Hf3TiSe8 (space group R-3m) / rev-vdW-DF2 / mean density of states in a window of roughly ±0.4 eV centred on E_F: 0.200 states/eV per atom
L21 ZrRu2Sn / r2SCAN / mean density of states in a window of roughly ±0.4 eV centred on E_F: 0.198 states/eV per atom
trigonal TiSi4TaC6 (space group P3m1) / r2SCAN+SOC / mean density of states in a window of roughly ±0.4 eV centred on E_F: 0.164 states/eV per atom
triclinic TiNb5C2N4 (space group P1), O atom occupying a C lattice site (OC) (next to 6 Nb), substituted fraction x = 1/8 / r2SCAN / mean density of states in a window of roughly ±0.4 eV centred on E_F: 0.368 states/eV per atom
hexagonal Ti3Rh2In3 (space group P-62m), Ta atom occupying a Ti lattice site (TaTi), substituted fraction x = 1/9 / vdW-DF-cx / mean density of states in a window of roughly ±0.4 eV centred on E_F: 0.678 states/eV per atom
monoclinic ordered In2Se0.75S0.25 (space group Cm) / PBEsol / mean density of states in a window of roughly ±0.4 eV centred on E_F: 0.295 states/eV per atom / G_VRH: 18.98 GPa / aggregate Young's modulus Y (VRH): 49.07 GPa / maximum phonon frequency at Γ (simulation cell): 169.2 cm^-1 / ΔH_mix relative to In2Se (Cmcm) and In2S (Cmcm): 2.421 meV/atom / Hill-averaged Poisson ratio: 0.293
Pt2Ge (space group P31m), Rh substituting for Ge (site 1 of 2), 1 in 9 / PBEsol / mean density of states in a window of roughly ±0.4 eV centred on E_F: 0.531 states/eV per atom
rhombohedral Ca2LaAl9 (space group R-3m) / optPBE-vdW / mean density of states in a window of roughly ±0.4 eV centred on E_F: 0.450 states/eV per atom
cubic MoCo4Pt (space group F-43m) / r2SCAN-L (remark: doubtful) / mean density of states in a window of roughly ±0.4 eV centred on E_F: 1.313 states/eV per atom / degree of spin polarisation around E_F: -49.53 % / largest atomic spin magnetic moment: 1.398 μB
rhombohedral Ru4Ir (space group R-3m) / r2SCAN / mean density of states in a window of roughly ±0.4 eV centred on E_F: 0.965 states/eV per atom
Ba2AgGa4Ge3 (space group P-4m2), neutral Ga interstitial, 30-atom cell / HISS / mean density of states in a window of roughly ±0.4 eV centred on E_F: 0.252 states/eV per atom
cubic HfRuCoAl (space group F-43m), Zn atom occupying an Al lattice site (ZnAl), substituted fraction x = 1/8 / r2SCAN / mean density of states in a window of roughly ±0.4 eV centred on E_F: 0.334 states/eV per atom
tetragonal Rb2PdAgF6 (space group I4/mmm), neutral native Ag interstitial (Ag_{i}), 30-atom supercell / r2SCAN / mean density of states in a window of roughly ±0.4 eV centred on E_F: 0.174 states/eV per atom
tetragonal Ca2MgCu4 (space group I4/mcm), Cd atom occupying a Mg lattice site (CdMg), substituted fraction x = 1/4 / AM05 / mean density of states in a window of roughly ±0.4 eV centred on E_F: 0.480 states/eV per atom
monoclinic Sc2CrMnCSi2 (space group Cm) / PBEsol / mean density of states in a window of roughly ±0.4 eV centred on E_F: 0.610 states/eV per atom / degree of spin polarisation around E_F: 2.84 % / largest atomic spin magnetic moment: 0.432 μB
cubic SrAu4Sb (space group F-43m), neutral B at an interstitial site (B_{i}), 24-atom supercell / r2SCAN / mean density of states in a window of roughly ±0.4 eV centred on E_F: 0.287 states/eV per atom
orthorhombic Ti8SiGeC4S2 (space group Imm2) / LDA / mean density of states in a window of roughly ±0.4 eV centred on E_F: 0.373 states/eV per atom
monoclinic Hf8Co4SnSb3 (space group Cm) / PBEsol / mean density of states in a window of roughly ±0.4 eV centred on E_F: 0.728 states/eV per atom / ΔH_mix relative to Hf2CoSn (P21/m) and Hf2CoSb (P21/m): 0.775 meV/atom
hexagonal Ta4InC2As (space group P-6m2) / r2SCAN+SOC / mean density of states in a window of roughly ±0.4 eV centred on E_F: 0.363 states/eV per atom
tetragonal BaTaRuAs2 (space group I-4m2), Ge atom occupying an As lattice site (GeAs), substituted fraction x = 1/10 / r2SCAN+SOC / mean density of states in a window of roughly ±0.4 eV centred on E_F: 0.455 states/eV per atom
tetragonal Co2PdAl3 (space group P4/mmm) / MVS / mean density of states in a window of roughly ±0.4 eV centred on E_F: 0.431 states/eV per atom
tetragonal SrRuSn3 (space group I4mm) / PBEsol (remark: doubtful: a reported test of magnetic order or of stability may not show what is said of it) / mean density of states in a window of roughly ±0.4 eV centred on E_F: 0.629 states/eV per atom
monoclinic MnIr5 (space group P2/m) / AM05 / mean density of states in a window of roughly ±0.4 eV centred on E_F: 0.984 states/eV per atom / degree of spin polarisation around E_F: 12.92 % / largest atomic spin magnetic moment: 2.188 μB
D022 niobium trialuminide (space group I4/mmm), Sc atom occupying an Al lattice site (ScAl) (site 2 of 2), substituted fraction x = 1/27 / GAM / mean density of states in a window of roughly ±0.4 eV centred on E_F: 0.238 states/eV per atom